First-principles data

## ordered In2S0.5Se2.5 (C2/m, monoclinic)
PET-OMAD-S (machine-learned potential) results
remark: without LO-TO splitting
highest optical phonon frequency at Γ: 221 cm⁻¹

## Br2HK (I4/mcm, tetragonal)
BEEF-vdW results
remark: without LO-TO splitting
highest optical phonon frequency at Γ: 747 cm⁻¹

## C10H10Cl4N2Pt (C2/m, monoclinic), at 1 GPa
r²SCAN+D3(BJ) results
remark: without LO-TO splitting
highest optical phonon frequency at Γ: 3257 cm⁻¹

## PtSn2Sr (Cmcm, orthorhombic)
PET-MAD-S 1.6 (machine-learned potential) results
remark: without LO-TO splitting
highest optical phonon frequency at Γ: 191 cm⁻¹

## alpha-Mg, biaxially strained by +2% in the (0001) plane
r2SCAN meta-GGA results
remark: doubtful: the k-mesh, or the interpolation on it, may be too coarse; without LO-TO splitting
highest optical phonon frequency at Γ: 262 cm⁻¹
experimental value: unstrained Mg (hcp, P63/mmc): highest zone-centre phonon = 7.23 THz (290 K, Γ3+ mode, from force-constant fit to measured phonon data)

## SnTe2 (P-3m1, trigonal)
rev-vdW-DF2 results
remark: without LO-TO splitting
highest optical phonon frequency at Γ: 139 cm⁻¹

## Mo2Ti2V (R-3m, rhombohedral)
DFT (PBEsol) results
remark: without LO-TO splitting
highest optical phonon frequency at Γ: 267 cm⁻¹

## FeO6RuTi2 (Cm, monoclinic)
MACE-MPA-0 (machine-learned potential) results
remark: doubtful: it relaxed to a cell whose proportions differ from the given one's by over 8%; without LO-TO splitting
highest optical phonon frequency at Γ: 819 cm⁻¹

## Hf5In (Cmmm)
MACE-MPA-0 (machine-learned potential) results
remark: without LO-TO splitting
highest optical phonon frequency at Γ: 129 cm⁻¹

## AlPt2Y (P63/mmc, hexagonal)
HSE06 hybrid DFT results
remark: without LO-TO splitting
highest optical phonon frequency at Γ: 295 cm⁻¹

## Ni7Re (Fm-3m, cubic)
DFT (PBEsol) results
remark: without LO-TO splitting
highest optical phonon frequency at Γ: 295 cm⁻¹

## MgPt4Ta2Zn (R-3m, rhombohedral)
PET-OMat-S (machine-learned potential) results
remark: without LO-TO splitting
highest optical phonon frequency at Γ: 312 cm⁻¹

## C2NbSi (R3m, rhombohedral)
rev-vdW-DF2 results
remark: without LO-TO splitting
highest optical phonon frequency at Γ: 855 cm⁻¹

## Ir2Pd2SbAs (P4mm)
SevenNet-l3i5 (machine-learned potential) results
remark: without LO-TO splitting
highest optical phonon frequency at Γ: 246 cm⁻¹

## AlAsGa2P2 (I4/mmm, tetragonal)
BEEF-vdW results
remark: without LO-TO splitting
highest optical phonon frequency at Γ: 253 cm⁻¹

## Cs2Na2HfS4 (C222)
MACE-MPA-0 (machine-learned potential) results
remark: without LO-TO splitting
highest optical phonon frequency at Γ: 361 cm⁻¹

## Ag3SeTaTe3 (R3m, rhombohedral)
PET-OMat-S (machine-learned potential) results
remark: without LO-TO splitting
highest optical phonon frequency at Γ: 262 cm⁻¹

## C2H7N3O2 (P-1, triclinic), at 3 GPa
HSE06+D3(BJ) results
remark: without LO-TO splitting
highest optical phonon frequency at Γ: 3344 cm⁻¹

## Al3Ga4NP6 (R3m, rhombohedral)
MACE-MPA-0 (machine-learned potential) results
remark: without LO-TO splitting
highest optical phonon frequency at Γ: 604 cm⁻¹

## ordered Si0.5Sn0.5 (P63mc, hexagonal), biaxially strained by +3% in the (0001) plane
WC results
remark: without LO-TO splitting
highest optical phonon frequency at Γ: 330 cm⁻¹

## Al2C6Cl10N2S4 (P-1, triclinic), at 1.5 GPa
rVV10 results
remark: without LO-TO splitting
highest optical phonon frequency at Γ: 1502 cm⁻¹

## W2Ni6SiGe3 (I4mm)
MACE-MPA-0 (machine-learned potential) results
remark: without LO-TO splitting
highest optical phonon frequency at Γ: 265 cm⁻¹

## Ni3PtV2 (P4/mmm, tetragonal)
r2SCAN meta-GGA results
remark: without LO-TO splitting
highest optical phonon frequency at Γ: 288 cm⁻¹

## Cl4H2Si2 (P21/c, monoclinic), at 4 GPa
HSE06+D3 results
remark: without LO-TO splitting
highest optical phonon frequency at Γ: 2351 cm⁻¹